4H-silicon carbide, complex formed by a vanadium dopant on a silicon site and a silicon vacancy, 4H polytype, charge -2, spin 1/2, on the hexagonal site of Si and the quasi-cubic site of Si, about C1 symmetry, nucleus: V with 4 C at 1.77 to 2.08 Å, part of the defect, 4.38 Å from the atom with the most spin
functional: PBEsol on HSE06 geometries
remark: not checked against measurements; the ground state is unsure
quadrupole coupling eQVzz/h of ⁵¹V: 8.64 MHz